| crystal | symmetry | system | functional | remark | result |
|---|---|---|---|---|---|
| TaMo3Ru10Co2 | I4/mmm | - | SevenNet-0 (machine-learned potential) | - | bulk modulus 249 GPa |
| trigonal CaPtSn | P31m, No. 157 | As replacing Sn, 1/9 substitution | AM05 | - | density of states within about 0.4 eV of the Fermi level 0.479 states/eV per atom |
| Mg2PdSn2 | I41/amd | (001) surface, 9.8 Å film | r2SCAN+rVV10 | doubtful | density of states within about 0.2 eV of the Fermi level 0.413 states/eV per atom |
| Ca3Zn2Ga | P4/mmm | - | DFT (PBEsol) | - | density of states within about 0.2 eV of the Fermi level 0.524 states/eV per atom; shear modulus (Hill average) 26.90 GPa; Young's modulus (Hill average) 65.65 GPa; elastic constant C11 58.20 GPa; elastic constant C12 31.69 GPa; elastic constant C13 26.83 GPa |
| orthorhombic BaCaPd10 | Pmmm, No. 47 | - | BLYP | - | density of states within about 0.4 eV of the Fermi level 0.852 states/eV per atom |
| rhombohedral YZnAsO(11-20) slab | R-3m, No. 166 | 3.9-Å-thick slab | DFT-LDA | doubtful: it includes the strain energy of another functional's geometry | surface energy 1.01 J/m2 |
| half-Heusler HoAuPb(110) slab | - | 4.8-Å-thick slab | r2SCAN meta-GGA | - | surface energy 0.80 J/m2 |
| monoclinic CaIrB(100) slab | C2/m, No. 12 | 10.5-Å-thick slab | HSE06 hybrid DFT | - | theoretical band gap 0.00 eV |
| BaCaAs2 | P-6m2 | (11-20) surface, 9.5 Å film | HSE06 hybrid DFT | doubtful: it includes the strain energy of another functional's geometry | surface energy 0.77 J/m2 |
| SrCaO2 | P4/mmm | F substituting for O (next to 2 Ca and 4 Sr), 1 in 16 | vdW-DF-C09 | doubtful | net spin moment of the cell 0.001 μB; largest spin moment on one atom 0.000 μB |
| tetragonal BaFeCoP2 | I-4m2, No. 119 | - | DFT (PBEsol) | - | volume 17.1 Å³/atom |
| monoclinic SrPt2SnAs(100) slab | P21/m, No. 11 | 9.1-Å-thick slab | DFT-LDA | doubtful: it includes the strain energy of another functional's geometry | surface energy 0.99 J/m2 |